First-principles data

* ordered Hf$_{0.5}$Zr$_{0.5}$O$_2$ (Pc), nitrogen–scandium defect pair (N$_{\mathrm{O}}$–Sc$_{\mathrm{Hf}}$), an ordered alloy, in its lowest form at each charge: HSE06 (remark: not checked against measurements) minimum principal component of the elastic dipole tensor for q = 0 (positive = expansive) -1.6 eV, intermediate eigenvalue of the elastic dipole tensor in charge state 0 (positive for lattice expansion) 9.2 eV, highest principal component of the elastic dipole tensor, P$_{max}$ (charge state 0, positive for expansion of the host) 10.7 eV
* freestanding (100)-oriented tetragonal ZrO$_2$ (P42/nmc) thin film with a thickness of 8 cation layers, indexed on a 3.6 × 3.6 × 5.2 Å cell, with 1 NH3 taken up on each face per 37 Å² cell: r2SCAN+rVV10 (remark: not checked against measurements; it may have no barrier to the lower form; only metastable) energy relative to the most stable structure found for this film 41 meV per cation